First-principles data

| crystal | symmetry | system | theory | V/N [Å³/atom] |
|---|---|---|---|---|
| In2Al5P5Sb2 | R3m | -3% uniaxial strain along [11-20] | HSE | 24 |
| CaSiF6 | R-3 | - | SevenNet-l3i5+D3(BJ) (machine-learned potential) | 13 |
| ZnSnSeTe | Amm2 | - | r2SCAN+rVV10 | 27 |
| Ag8Li | P-3m1 | - | CHGNet 0.3.0 (machine-learned potential) | 18 |
| Ag4Ge2S4TeSe | Cm | -2% biaxial strain in the (001) plane | r²SCAN | 24 |
| thorium nitride fluoride (ThNF) | R-3m, No. 166 | - | GGA-PBEsol | 15 |
| Nb4Mo8IrRh3 | Cm, No. 8 | +3% (001) biaxial strain | GGA-PBEsol | 16 |
| famatinite-type In3GaAs4 | - | -3% [001] uniaxial strain | PET-OMat-S (machine-learned potential) | 28 |